First-principles data

crystal & space group & case & functional & remark & result \\
\hline
amorphous SiO$_2$ with 4.1 OH/nm² & - & bis(cyclopentadienyl)ruthenium adsorbed on a full inhibitor layer of bis(dimethylamino)dimethylsilane (bound by SiMe2(NMe2)2 + H* → SiC4H12N* + C2H7N; 2.1 per nm²), less one molecule per cell,, 1.45 nm² cell & transition-state theory on HSE06-D3(BJ)//r²SCAN+rVV10 & not checked against measurements; one patch of a glass that a learned potential made; the reference layer relaxed to a lower form; the slab has a lower form; with estimated vibrations & k$_B$ T² d ln k$_{des}$/dT for molecular desorption at 250 °C 0.69 eV; log10(k$_{des}$/s⁻¹) for molecular desorption at 150 °C 8.0; log10(k$_{des}$/s⁻¹) for molecular desorption at 250 °C 9.6; log10(k$_{des}$/s⁻¹) for molecular desorption at 350 °C 10.7 \\
a Ga dangling bond (backed by three As) with Si in place of the Ga near the interface of Al2O3 on In0.5Ga0.5As(110) & - & 0.8 Å into the In0.5Ga0.5As from interface 2, the lower (110) face of In0.5Ga0.5As against Al2O3 & DFT-HSE06 & one site in one model & total spin magnetic moment (q = +1) 1 Bohr magnetons; distance from the Si atom to its nearest bonded neighbor, As, in the +1 charge state 2.366 Å; net atomic charge on the Si atom from IAO population analysis, charge state +1 0.20 e; largest atomic Hirshfeld spin population, on Si, charge state +1 0.53 Bohr magnetons \\
AlH(CH$_3$)$_2$ + ScBr$_3$ → AlH(CH$_3$)$_2$Br + ScBr$_2$ reaction with all species adsorbed on Al/Sc-terminated Al$_3$Sc(111) & - & - & rev-vdW-DF2 & this method missed its lab check; the saddle is only one stage's, and another may be higher; DFT didn't follow the whole path; the top lies below the separated reactants or products & activation energy relative to the separately adsorbed reactants 0.76 eV \\
bare Cu(111) & - & reaction RuCp2 → C10H9Ru* + H* (by C-H scission; RuCp2 = bis(cyclopentadienyl)ruthenium) at a full inhibitor layer of 3-hexyne (bound by hexyne → C6H9* + ½ H2; 2.7 per nm²), less one molecule per cell,, 1.48 nm² cell, gas at 10 Pa & transition-state theory on r²SCAN+rVV10 & not checked against measurements; an unconfirmed saddle; the inhibitors move aside, over an unknown barrier; with estimated vibrations & k$_B$ T² d ln k/dT for the reaction from the adsorbed state at 250 °C 1.17 eV; log10 of the pre-exponential factor for the reaction from the adsorbed state in s⁻¹ at 250 °C 12.7; log10(k/s⁻¹) from the adsorbed state at 250 °C 1.4; log k$_b$ (base 10, backward reaction, s⁻¹) at 250 °C 3.9; log10 of the reaction probability per surface collision at 250 °C -7.3 \\
reaction TaF$_5$(g) + 13/2 SiH$_2$I$_2$(g) → TaSi$_2$(s) + 5/4 SiF$_4$(g) + 13/4 SiI$_4$(g) + 13/2 H$_2$(g), per TaF$_5$ consumed & - & - & r²SCAN+rVV10//rev-vdW-DF2 & this method missed its lab check, putting depositions too far uphill & electronic contribution to the reaction energy -2.93 eV; Δ$_r$G at 200 °C, p$_i$ = 1 bar for every gas -4.06 eV; Δ$_r$G at 300 °C, p$_i$ = 1 bar for every gas -4.26 eV; Δ$_r$G at 400 °C, p$_i$ = 1 bar for every gas -4.47 eV \\
silicon & - & germanium substitutional neighboring a nitrogen substitutional, charge 0, spin 1/2, about C3v symmetry, nucleus: Si with 4 Si at 2.35 to 2.36 Å, 7.8 Å from the atom with the most spin, mean of 3 alike & r²SCAN on HSE06 geometries & sensitive to the k-mesh; rough, as it's sensitive to the k-mesh; the isotropic part lacks core polarization & Fermi-contact hyperfine coupling a for silicon-29 -5.82 MHz; A$_{dip}$(²⁹Si) (A∥ = A$_{iso}$ + 2A_dip) -0.27 MHz \\
the gas-phase protolysis Ru(EtCp)2 + HCOOH → Ru(EtCp)(HCOO) + EtCpH & - & EtCpH: 1-ethylcyclopentadiene & transition-state theory with Eckart tunneling on r²SCAN-D4//ωB97X-D3(BJ) & the same calculation in ωB97M-V missed its lab check on rates & log10 of the high-pressure-limit rate constant (cm³ molecule⁻¹ s⁻¹) at 100 °C -36.2; log10 of the high-pressure-limit rate constant (cm³ molecule⁻¹ s⁻¹) at 200 °C -31.6; log10 of the high-pressure-limit rate constant (cm³ molecule⁻¹ s⁻¹) at 300 °C -28.6; log10 of the high-pressure-limit rate constant (cm³ molecule⁻¹ s⁻¹) at 400 °C -26.5 \\
near-interface Sn_Ga plus H in an a-HfO$_2$/a-InGa$_3$Zn$_2$O$_8$ stack & - & 1.4 Å into the amorphous InGa3Zn2O8 from interface 1 & DFT-HSE06 & one site in one model; one charge is only metastable; the passivant doesn't stay bonded at the defect; includes a wider rearrangement of the stack; this method missed its lab check & E$_t$ − E$_v$ (+2/+1), a-InGa$_3$Zn$_2$O$_8$ 4.63 eV; E$_t$ − E$_v$ (+2/0), a-InGa$_3$Zn$_2$O$_8$ 3.89 eV \\
[1$\bar{1}$00] symmetric tilt grain boundary with (11$\bar{2}$9) boundary plane in hcp Ru & - & - & DFT-r2SCAN & not checked against measurements & work of separation from the relaxed surface energies of the pristine crystal 4.43 J/m²; perfect-crystal cleavage energy for the planes of the boundary 6.57 J/m² \\
Ru(OH)(ads) → RuO(ads) + H(ads) on Al-terminated RuAl(100) & - & - & r²SCAN+rVV10//rev-vdW-DF2 & this method puts whole depositions too far uphill & reaction energy at infinite separation of the adsorbed species 0.07 eV \\
4-layer WSe$_2$ with AbA CaC AcA CbC stacking & - & sites lettered from the bottom, anions in capitals & r²SCAN+rVV10 & - & distance between neighboring atomic planes at the interface of layers 1 and 2 from the bottom 3.279 Å; distance between neighboring atomic planes at the interface of layers 2 and 3 from the bottom 3.260 Å; distance between neighboring atomic planes at the interface of layers 3 and 4 from the bottom 3.279 Å \\
rutile TiO$_2$ with 1 Ti replaced by Hf in a supercell of 8 formula units & - & (110) film clamped to the lattice of MoO2, space group Cm, the ideal rutile cell's axes a ≤ b, single domain at 0 K and fixed strain & DFT (LDA) & the same calculation in r2SCAN+rVV10 missed its lab check; for one orientation of the dopants; the cell is polar, so this may be a frozen ferroelectric's response; undoped rutile TiO2 comes out much too soft & effective out-of-plane k value over ±1 MV/cm 66.0; out-of-plane induced polarization at 1 MV/cm 5.76 μC cm⁻²; out-of-plane energy storage density at 1 MV/cm 2.84 J/cm³ \\
isolated system of one neutral barium atom and one neutral thallium atom & - & lowest electronic state found, positive if the Tl end is positive & scalar-relativistic r²SCAN & - & electric dipole moment at an internuclear distance of 0.4 Å -3.18 D; electric dipole moment at an internuclear distance of 0.45 Å -4.18 D; electric dipole moment at an internuclear distance of 0.5 Å -3.95 D; electric dipole moment at an internuclear distance of 0.6 Å -2.39 D; electric dipole moment at an internuclear distance of 0.7 Å 0.01 D; electric dipole moment at an internuclear distance of 0.8 Å 1.12 D \\
the gas-phase oxidative addition Rh(C2H4)(acac) + Si2H6 → Rh(C2H4)(SiH3)2(acac) & - & acac: acetylacetonate & PBE0-D3(BJ)//ωB97X-D3(BJ) & the same calculation in ωB97M-V missed its lab check on activation energies & enthalpy of activation at 298 K (singlet pathway, from separated reactants) -108.8 kJ mol⁻¹ \\
HfZrO4 & Pc & Ge on Hf's site, polar orthorhombic phase, Hf and Zr in alternate (001) planes, charge -1, spin 1/2, about C1 symmetry, nucleus: O with 2 Zr at 2.12 to 2.19 Å, 1 Hf at 2.20 Å and 1 Ge at 2.31 Å, 2.31 Å from the atom with the most spin & r²SCAN on HSE06 geometries & this charge is never the stable one & e²qQ/h for ¹⁷O 1.11 MHz; spin density integrated over the atom's Voronoi cell 0.092 electrons \\
amorphous InGaZnO4 (cooled at 270 K/ps) & - & Zn atom (neighbours O at 1.93, 2.03 and 2.06 Å; H at 1.72 Å; nearest metal Ga at 2.78 Å; 1.72 Å from the defect) at an O vacancy holding one H (charge -1; as H on metal; the missing O was bonded to 2 In and 2 Zn; nearest metals Zn at 1.9 Å, In at 2.0 Å, In at 2.5 Å, Zn at 2.8 Å and In at 3.5 Å) & LAK ΔSCF on r²SCAN geometries & not checked against measurements; a learned potential made the glass; metals trap two of the electrons, and in HSE06 such forms are almost never as stable as charge +1; includes a lasting rearrangement of the glass; without the cell's charged background, about 0.2 eV higher per unit of positive charge & Zn 2p core-level binding energy shift relative to the Zn average in the defect-free film 0.67 eV \\
gaseous AuMe(NH3) & - & name: ammine(methyl)gold & ωB97M-V without VV10//ωB97X-D3(BJ) & not checked against measurements & mean static electronic polarizability ⟨α⟩ 9.30 Å3 \\
dysprosium-doped wurtzite GaN (8.33% of cation sites) & - & stress-free, one quasi-random Ga44Dy4N48 cell & r²SCAN+rVV10 & not checked against measurements & unit-cell edge length a 3.231 Å; lattice parameter c 5.214 Å \\
AlMe3 adsorbed on hydroxylated α-Al2O3(0001), with 5.1 terminal OH and 5.1 bridging OH per nm² & - & coverage 0.73 per nm², intact & HSE06-D3//r²SCAN+rVV10 & not checked against measurements & adsorption energy with respect to half a free trimethylaluminum dimer -0.94 eV \\
gas-phase EI fragmentation GaCl$_2$(OSiH$_3$) + e⁻ → [SiH$_3$O]⁺ (rearrangement ion) + GaCl$_2$ + 2e⁻ & - & - & PBE0-D3(BJ)//ωB97X-D3(BJ) & not checked against measurements & thermochemical threshold at 0 K 10.48 eV \\
4H-SiC(0001), with one H on each top Si atom & - & butanethiol adsorbed, 0.98 nm² cell & ωB97M-V//r²SCAN+rVV10 & not checked against measurements; on the hexagonally stacked one of this polytype's two terraces & adsorption energy for molecular (undissociated) adsorption, negative if favorable -0.46 eV \\
a-In–Ga–Zn–O with cation ratio In:Ga:Zn = 2:1:1 & - & O atom (bonded to 3 In and 1 Ga; 3.28 Å from the defect) at an O vacancy (charge 0; the missing O was bonded to 3 In; nearest metals In at 1.7 Å, In at 1.9 Å, In at 2.3 Å, In at 3.1 Å and Ga at 3.3 Å) & LAK on r²SCAN geometries & such values missed their lab check; a learned potential made the glass & ¹⁷O C_Q -1.94 MHz \\
β-Si$_3$N$_4$(0001) with NH$_2$ at 6.0 × 10¹⁴ cm⁻² and NH at 6.0 × 10¹⁴ cm⁻² & - & reaction N-H* + AlMe2(OiPr) → N-AlMe2* + iPrOH (first ligand exchange), 1.50 nm² cell & transition-state theory on HSE06-D3(BJ)//r²SCAN+rVV10 & r2SCAN+rVV10 missed its lab check on barriers; the products lie above the transition state & decadic logarithm of the unimolecular rate constant (s⁻¹) for reaction of the adsorbed complex at 100 °C -0.8; decadic logarithm of the unimolecular rate constant (s⁻¹) for reaction of the adsorbed complex at 200 °C 2.1; decadic logarithm of the unimolecular rate constant (s⁻¹) for reaction of the adsorbed complex at 300 °C 4.0; decadic logarithm of the unimolecular rate constant (s⁻¹) for reaction of the adsorbed complex at 400 °C 5.3 \\
gas-phase dissociative ionization e⁻ + SiEtF2 → SiF2⁺ + C2H5 + 2 e⁻ & - & - & r²SCAN-D4//ωB97X-D3(BJ) & not checked against measurements & thermochemical threshold at 0 K 12.18 eV \\